Computed values

crystal; space group; method; atomic volume [Å^3/atom]
KRuO3; Pm-3m, cubic; r2SCAN; 11.7
CuV2O6; P-1, triclinic; r2SCAN+U+rVV10; 13.3
NaGeB3; R-3m; r2SCAN+rVV10; 12.2
Mn(SeO3)2; P21/c, monoclinic; HSE06; 14.1